Computed values

monoclinic Co<sub>5</sub>NiAl<sub>6</sub> (P2/m) by optB88-vdW → computed bandgap energy 0.00 eV
tetragonal Mg<sub>2</sub>NbPd<sub>3</sub> (P4/mmm), (110)-oriented surface, 4.1 Å slab by LDA → E<sub>vac</sub> − E<sub>F</sub> 4.35 eV